Simulation summary

Task: estimate the r²SCAN result for Pt8GeSi3 (space group P2/m).
Answer: DOS within ~0.4 eV of E$_{F}$ 0.252 states/eV per atom

Task: estimate the GGA-PBEsol result for Lu replacing La in La$_{2}$BiO$_{2}$ (space group I4/mmm) (with 10% lutetium).
Answer: DOS within ~0.4 eV of E$_{F}$ 0.172 states/eV per atom

Q: What does GGA-PBE give for ZrMoN$_{2}$ (space group P$\bar{6}$m2)?
A: The DOS within ~0.4 eV of E$_{F}$ is 0.531 states/eV per atom.

Q: What does GGA-PBE give for N replacing C (site 1 of 8) in MoSi$_{7}$C$_{8}$ (space group R3m) (with 3.12% nitrogen)?
A: The DOS within ~0.4 eV of E$_{F}$ is 0.158 states/eV per atom.

Q: What does PBEsol+D3(BJ) give for Zn replacing Ga (next to 1 As and 3 Sb) in InGa$_{2}$SbAs$_{2}$ (space group P3m1) (substituted fraction x = 1/8)?
A: The DOS within ~0.4 eV of E$_{F}$ is 0.115 states/eV per atom.

Q: What does r2SCAN+rVV10 give for Zr replacing Ta in TaW$_{3}$Mo$_{2}$ (space group Cm) (with 25% zirconium) (remark: doubtful: the average over energy may be far from the value at the Fermi level itself, and can even change the other way)?
A: The DOS within ~0.4 eV of E$_{F}$ is 0.418 states/eV per atom.

Task: estimate the r²SCAN result for Sn replacing Al in AgSb$_{2}$AlTe$_{5}$ (space group P3m1) (substituted fraction x = 1/4).
Answer: DOS within ~0.4 eV of E$_{F}$ 0.227 states/eV per atom

Task: estimate the LDA result for Ta$_{2}$NbAl$_{9}$ (space group C2/m).
Answer: DOS within ~0.4 eV of E$_{F}$ 0.162 states/eV per atom